[v2-sregTM] orthorhombic W5Ag (space group Cmmm, no. 65): density of states N(E) averaged over approximately E_F ± 0.2 eV = 0.846 states/eV per atom
[DFT (PBEsol)] Li5BiF8 (space group C2/m) (remark: doubtful: it relaxed to a cell whose proportions differ from the given one's by over 8%): transverse sound velocity v_t of the polycrystalline aggregate = 2.230 km s⁻¹, Debye characteristic temperature from elastic data = 330.0 K
[r2SCAN+D3(BJ)-ATM+SOC] SrGaTlS4 (space group P4/nbm): directionally averaged hole effective mass (harmonic mean) = 1.038 mₑ
[DFT (PBEsol)] rhombohedral ordered SnS1.75Se0.25 (space group R3m, no. 160): atomic volume = 23.6 A^3/atom
[BEEF-vdW] monoclinic iodine monochloride (space group P2_1/c, no. 14) (remark: doubtful: it relaxed to a cell whose proportions differ from the given one's by over 8%): frequency of the lowest Γ-point optical mode (negative values denote imaginary frequencies) = 20.94 cm⁻¹
[DFT (PBEsol)] ilmenite-type calcium metaplumbate: frequency of the lowest Γ-point optical mode (negative values denote imaginary frequencies) = 100.2 cm⁻¹, average high-frequency dielectric constant = 4.931, long-wavelength refractive index n_∞ averaged over polarisation directions = 2.221, refractive index difference n_e − n_o = -0.193
[PET-OMat-S (machine-learned potential)] rhombohedral Ba2CoGa (space group R3m, no. 160), uniaxially strained by +0.5% along [11-20]: frequency of the lowest Γ-point optical mode (negative values denote imaginary frequencies) = 42.15 cm⁻¹
[hybrid DFT (HSE06)] T-yttrium niobate: theoretical energy gap = 5.45 eV [expt.: YNbO4 (C2/c): band gap = 4.1 eV]
[AM05] tetragonal MgNi2Al (space group P4/mmm, no. 123), uniaxially strained by +0.75% along [110] (remark: without LO-TO splitting): maximum zone-center phonon frequency (no LO-TO splitting) = 331 cm⁻¹
[DFT (PBEsol)] orthorhombic LaPdPt4 (space group Cmmm, no. 65): Debye characteristic temperature from elastic data = 282.2 K
[DFT (r2SCAN)] hexagonal LiTaO2 (space group P6_3/mmc, no. 194): ΔE_f = -2.59 eV/atom
[DFT (r2SCAN)] AgNi3AuSn (space group R3m): theoretical energy gap = 0.00 eV
[WC] rhombohedral lithium hexafluoroarsenate (space group R-3, no. 148): frequency of the lowest Γ-point optical mode (negative values denote imaginary frequencies) = 142.6 cm⁻¹
[HSE06+D3(BJ)] Nb4Si3GeS4 (space group I-42m): density of states N(E) averaged over approximately E_F ± 0.4 eV = 0.334 states/eV per atom
[r2SCAN+D3(BJ)-ATM] trigonal TiSi2C3 (space group P3m1, no. 156): ΔE_f = -0.30 eV/atom
[DFT-LDA] trigonal Sr3OSe2 (space group P-3m1, no. 164): atomic volume = 24.1 A^3/atom